First-principles data

crystal, case, method, remark, result
a free-standing (010) film of 6 cation layers cut from monoclinic (P21/c) ZrO2, with 2 H2O taken up on each face per 27 Å² cell, one-shot HSE06 on r2SCAN+rVV10 orbitals and geometries, the same calculation in r2SCAN+rVV10 missed its lab check, "surface energy (mean of both faces, relative to the crystal and free H2O at 0 K) -0.1 J/m2; energy change from the bare film (per H2O taken up, negative if favorable) -1.144 eV"
a free-standing (110) film of 6 cation layers cut from tetragonal (P42/nmc) Hf0.5Zr0.5O2, "indexed on a 3.6 × 3.6 × 5.2 Å cell, Hf and Zr in alternate planes, with 2 × (O replaced by 2 F) on each face per 26 Å² cell", PBEsol on r2SCAN+rVV10 geometries, not checked against measurements; it may have no barrier to the lower form; only metastable, "surface energy (mean of both faces, relative to the crystal and free HF and H2O at 0 K) -1.3 J/m2; energy relative to the bulk monoclinic (P21/c) phase and free HF and H2O at 0 K -235.2 meV per cation; energy change from the bare film (per O replaced by 2 F, taking up HF and giving off H2O, negative if favorable) -2.550 eV; magnitude of the difference between its faces' vacuum levels 0.00 eV"
Pca2_1 HfO2 (010) slab in vacuum (8 cation layers), "polar axis c, with 2 H2O taken up on each face per 26 Å² cell", r2SCAN+rVV10, this method missed its lab check, "surface energy (mean of both faces, relative to the crystal and free H2O at 0 K) -0.1 J/m2; energy change from the bare film (per H2O taken up, negative if favorable) -2.028 eV"